First-principles data

We ran r2SCAN+rVV10 on the R-3m KBiS2(11-20)/P63mc CdBr2(0001) [4H polytype] interface and found that its work of separation is 0.20 J/m², its shortest distance across is 3.39 Å and its interface dipole is 0.01 eV.